Calculated properties

With vdW-DF2, we obtain for Sn$_{2}$GeC in P-4m2, no. 115 an elastic constant C13 of 29.39 GPa, an elastic constant C33 of 67.34 GPa, an elastic constant C44 of 34.82 GPa, a Poisson's ratio (Hill average) of 0.252, a Vickers hardness (empirical estimate) of 3.986 GPa and a longitudinal speed of sound in a polycrystal of 3.926 km/s.